Calculated properties

1. GeMgSe2 (space group Cmc21, orthorhombic): PET-OMat-S (machine-learned potential) (remark: without LO-TO splitting) ω_max(Γ) 293 cm-1
2. MnBi2FeO6 (space group R-3, rhombohedral): MACE-MPA-0 (machine-learned potential) (remark: without LO-TO splitting) ω_max(Γ) 528 cm-1
3. TaMo2S5Te (space group P3m1, trigonal): rev-vdW-DF2 (remark: without LO-TO splitting) ω_max(Γ) 439 cm-1
4. Ag12CuIn3 (space group P4/mmm, tetragonal): PET-OMAD-S (machine-learned potential) (remark: without LO-TO splitting) ω_max(Γ) 179 cm-1
5. RePt5 (space group P-62m, hexagonal): PET-OMAD-S (machine-learned potential) (remark: without LO-TO splitting) ω_max(Γ) 191 cm-1
6. ordered Mg0.5Zn0.5Se (space group P-6m2, hexagonal): DFT-LDA (remark: without LO-TO splitting) ω_max(Γ) 328 cm-1
7. Ni2PdSn2 (space group P3m1, trigonal): PET-OMat-S (machine-learned potential) (remark: without LO-TO splitting) ω_max(Γ) 260 cm-1
8. PdNi12Ag3 (space group P4/mmm, tetragonal): GGA-PBEsol (remark: without LO-TO splitting) ω_max(Γ) 272 cm-1